Calculated properties

Formula & Functional & Interfacial distance [Å] \\
\hline
Sn-ended SrSnO3 (010) with a Rh (111) overlayer & r2SCAN+rVV10 & 1.83 \\
tetragonal zirconia-type HfO2 (001) with an Al3Sc (111) overlayer & r2SCAN+rVV10 & 1.65 \\
LaScO3 (100) with an Au (111) overlayer & r2SCAN+rVV10 & 2.14 \\
GaN (11−20) with a Pd (111) overlayer & r2SCAN+rVV10 & 1.97 \\
GaN (11−20) with a Ga (010) overlayer & r2SCAN+rVV10 & 1.75 \\
α-silicon nitride-type Si3N4 (10−10) with a Cu (001) overlayer & r2SCAN+rVV10 & 1.69 \\
layered boron nitride-type BN (0001) with a Cr (110) overlayer & r2SCAN+rVV10 & 2.30 \\
HfSiO4 (100) with an Al (111) overlayer & r2SCAN+rVV10 & 1.95 \\